{"compound": "Ba4Ta3VO12", "space_group": "Im-3m", "method": "r2SCAN+U", "Bader partial charge averaged over Ba sites [e]": 1.57, "Bader partial charge averaged over Ta sites [e]": 2.80, "Bader partial charge averaged over V sites [e]": 1.66, "Bader partial charge averaged over O sites [e]": -1.36}
{"compound": "Sr4IrSn8", "space_group": "Pmm2", "method": "DFT (r2SCAN)", "Bader partial charge averaged over Sr sites [e]": 1.34, "Bader partial charge averaged over Ir sites [e]": -1.46, "Bader partial charge averaged over Sn sites [e]": -0.49}
{"compound": "Mg2ZrZn", "space_group": "P4mm", "method": "DFT (r2SCAN)", "Bader partial charge averaged over Mg sites [e]": 0.86, "Bader partial charge averaged over Zr sites [e]": -0.09, "Bader partial charge averaged over Zn sites [e]": -1.63}
{"compound": "Y2Ru3Ge5", "space_group": "Ibam", "method": "DFT (r2SCAN)", "Bader partial charge averaged over Y sites [e]": 1.74, "Bader partial charge averaged over Ru sites [e]": -0.77, "Bader partial charge averaged over Ge sites [e]": -0.23}
{"compound": "Ba8CaB6N12", "space_group": "Pm-3m", "method": "DFT (r2SCAN)", "Bader partial charge averaged over Ba sites [e]": 1.50, "Bader partial charge averaged over Ca sites [e]": 1.58, "Bader partial charge averaged over B sites [e]": 2.07, "Bader partial charge averaged over N sites [e]": -2.17}
{"compound": "SrYAu", "space_group": "P4/nmm", "method": "DFT (r2SCAN)", "Bader partial charge averaged over Sr sites [e]": 1.25, "Bader partial charge averaged over Y sites [e]": 1.44, "Bader partial charge averaged over Au sites [e]": -2.69}
{"compound": "Cu3Sn", "space_group": "Pm-3m", "method": "DFT (r2SCAN)", "Bader partial charge averaged over Cu sites [e]": -0.07, "Bader partial charge averaged over Sn sites [e]": 0.21}
{"compound": "SrCa2LaCo", "space_group": "P4/mmm", "method": "DFT (r2SCAN)", "Bader partial charge averaged over Sr sites [e]": 0.72, "Bader partial charge averaged over Ca sites [e]": 1.05, "Bader partial charge averaged over La sites [e]": 0.40, "Bader partial charge averaged over Co sites [e]": -2.94}
{"compound": "Nb4FeNi", "space_group": "P4/mcc", "method": "DFT (r2SCAN)", "Bader partial charge averaged over Nb sites [e]": 0.55, "Bader partial charge averaged over Fe sites [e]": -1.05, "Bader partial charge averaged over Ni sites [e]": -1.17}
{"compound": "Mn5O9F", "space_group": "P1", "method": "r2SCAN+U+rVV10", "Bader partial charge averaged over Mn sites [e]": 1.97, "Bader partial charge averaged over O sites [e]": -1.01, "Bader partial charge averaged over F sites [e]": -0.71}
{"compound": "CsNa2PSe4", "space_group": "I-42m", "method": "r2SCAN+rVV10", "Bader partial charge averaged over Cs sites [e]": 0.77, "Bader partial charge averaged over Na sites [e]": 0.85, "Bader partial charge averaged over P sites [e]": 0.59, "Bader partial charge averaged over Se sites [e]": -0.77}
{"compound": "V6Ru5Rh", "space_group": "C2/m", "method": "DFT (r2SCAN)", "Bader partial charge averaged over V sites [e]": 1.09, "Bader partial charge averaged over Ru sites [e]": -1.09, "Bader partial charge averaged over Rh sites [e]": -1.09}
{"compound": "La5RuSn2", "space_group": "Pbam", "method": "DFT (r2SCAN)", "Bader partial charge averaged over La sites [e]": 1.16, "Bader partial charge averaged over Ru sites [e]": -2.01, "Bader partial charge averaged over Sn sites [e]": -1.88}
{"compound": "Na2ScSbS4", "space_group": "Imma", "method": "DFT (r2SCAN)", "Bader partial charge averaged over Na sites [e]": 0.86, "Bader partial charge averaged over Sc sites [e]": 1.88, "Bader partial charge averaged over Sb sites [e]": 1.33, "Bader partial charge averaged over S sites [e]": -1.23}
{"compound": "Tl3BaMn2F9", "space_group": "P-3m1", "method": "r2SCAN+U", "Bader partial charge averaged over Tl sites [e]": 0.86, "Bader partial charge averaged over Ba sites [e]": 1.71, "Bader partial charge averaged over Mn sites [e]": 1.64, "Bader partial charge averaged over F sites [e]": -0.84}
{"compound": "La4Ni3Ru", "space_group": "Pmm2", "method": "DFT (r2SCAN)", "Bader partial charge averaged over La sites [e]": 1.14, "Bader partial charge averaged over Ni sites [e]": -1.07, "Bader partial charge averaged over Ru sites [e]": -1.34}
{"compound": "Ag5GaAl", "space_group": "Cmcm", "method": "DFT (r2SCAN)", "Bader partial charge averaged over Ag sites [e]": -0.31, "Bader partial charge averaged over Ga sites [e]": 0.31, "Bader partial charge averaged over Al sites [e]": 1.22}
{"compound": "Sr4CaAu2O8", "space_group": "I4/mmm", "method": "DFT (r2SCAN)", "Bader partial charge averaged over Sr sites [e]": 1.58, "Bader partial charge averaged over Ca sites [e]": 1.63, "Bader partial charge averaged over Au sites [e]": 0.94, "Bader partial charge averaged over O sites [e]": -1.23}
{"compound": "Sn2Te3", "space_group": "Pnma", "method": "r2SCAN+rVV10", "Bader partial charge averaged over Sn sites [e]": 0.70, "Bader partial charge averaged over Te sites [e]": -0.47}
{"compound": "Ni2BiTe", "space_group": "P-6m2", "method": "DFT (r2SCAN)", "Bader partial charge averaged over Ni sites [e]": -0.05, "Bader partial charge averaged over Bi sites [e]": 0.32, "Bader partial charge averaged over Te sites [e]": -0.21}
{"compound": "ZrIr2Pd", "space_group": "P4/mmm", "method": "DFT (r2SCAN)", "Bader partial charge averaged over Zr sites [e]": 1.84, "Bader partial charge averaged over Ir sites [e]": -0.73, "Bader partial charge averaged over Pd sites [e]": -0.38}
{"compound": "La3Co3Sb", "space_group": "P21/m", "method": "DFT (r2SCAN)", "Bader partial charge averaged over La sites [e]": 1.23, "Bader partial charge averaged over Co sites [e]": -0.66, "Bader partial charge averaged over Sb sites [e]": -1.74}
{"compound": "Cu6TiMoSe8", "space_group": "P-42m", "method": "DFT (r2SCAN)", "Bader partial charge averaged over Cu sites [e]": 0.37, "Bader partial charge averaged over Ti sites [e]": 1.58, "Bader partial charge averaged over Mo sites [e]": 1.12, "Bader partial charge averaged over Se sites [e]": -0.62}
{"compound": "Nb2GaSb3", "space_group": "P-4m2", "method": "DFT (r2SCAN)", "Bader partial charge averaged over Nb sites [e]": 0.90, "Bader partial charge averaged over Ga sites [e]": -0.16, "Bader partial charge averaged over Sb sites [e]": -0.55}
{"compound": "Y3Ir2Cu2Si4", "space_group": "Immm", "method": "DFT (r2SCAN)", "Bader partial charge averaged over Y sites [e]": 1.75, "Bader partial charge averaged over Ir sites [e]": -1.61, "Bader partial charge averaged over Cu sites [e]": -0.87, "Bader partial charge averaged over Si sites [e]": -0.07}
{"compound": "BiCu3Cr4O12", "space_group": "Im-3", "method": "r2SCAN+U", "Bader partial charge averaged over Bi sites [e]": 2.04, "Bader partial charge averaged over Cu sites [e]": 1.20, "Bader partial charge averaged over Cr sites [e]": 2.03, "Bader partial charge averaged over O sites [e]": -1.15}
{"compound": "C10H8MnN14", "space_group": "P-1", "method": "r2SCAN+rVV10", "Bader partial charge averaged over Mn sites [e]": 1.53, "Bader partial charge averaged over C sites [e]": 0.30, "Bader partial charge averaged over N sites [e]": -0.38, "Bader partial charge averaged over H sites [e]": 0.10}
{"compound": "FeNbO4", "space_group": "C2/m", "method": "r2SCAN+U", "Bader partial charge averaged over Fe sites [e]": 1.97, "Bader partial charge averaged over Nb sites [e]": 2.85, "Bader partial charge averaged over O sites [e]": -1.21}
{"compound": "TiTa3Mn8", "space_group": "P3m1", "method": "DFT (r2SCAN)", "Bader partial charge averaged over Ti sites [e]": 1.29, "Bader partial charge averaged over Ta sites [e]": 0.54, "Bader partial charge averaged over Mn sites [e]": -0.36}
{"compound": "Sc4Pt2In", "space_group": "P63/mmc", "method": "DFT (r2SCAN)", "Bader partial charge averaged over Sc sites [e]": 1.52, "Bader partial charge averaged over Pt sites [e]": -2.17, "Bader partial charge averaged over In sites [e]": -1.76}
{"compound": "Y8RuCu2", "space_group": "C2/m", "method": "DFT (r2SCAN)", "Bader partial charge averaged over Y sites [e]": 1.10, "Bader partial charge averaged over Ru sites [e]": -3.56, "Bader partial charge averaged over Cu sites [e]": -2.62}
{"compound": "Tl2Pu2Br7", "space_group": "Cmmm", "method": "r2SCAN+U", "Bader partial charge averaged over Tl sites [e]": 0.72, "Bader partial charge averaged over Pu sites [e]": 1.77, "Bader partial charge averaged over Br sites [e]": -0.71}